Computed values

formula, system, theory, remark, log10 of the barrier-crossing rate in s⁻¹ per vacant site from the gas phase at 100 °C and 1 Torr, log10 of the barrier-crossing rate in s⁻¹ per vacant site from the gas phase at 200 °C and 1 Torr, log10 of the barrier-crossing rate in s⁻¹ per vacant site from the gas phase at 300 °C and 1 Torr, log10 of the barrier-crossing rate in s⁻¹ per vacant site from the gas phase at 400 °C and 1 Torr, base-10 logarithm of the forward reaction rate constant (s⁻¹) from the adsorbed complex at 100 °C, base-10 logarithm of the forward reaction rate constant (s⁻¹) from the adsorbed complex at 200 °C
(101) surface of α-cristobalite SiO₂ with 4.9 Q³ silanols per nm², "reaction O-H* + SiMe4 → O-SiMe3* + CH4 (first ligand exchange), slab area 1.63 nm² per cell", transition-state theory on HSE06-D3(BJ)//r2SCAN+rVV10 with a ωB97M-V cluster correction, r2SCAN+rVV10 missed its lab check on barriers, -18.9, -14.7, -12.0, -10.0, -14.1, -8.8